formula & symmetry & method & remark & mixing energy relative to WSeS and NbSeS in the C2/m structure [meV per atom] \\
\hline
W$_3$Nb$_5$Se$_8$S$_8$ & P1, no. 1 & vdW-DF-C09 & doubtful: it includes the strain energy of another functional's geometry & 8.454 \\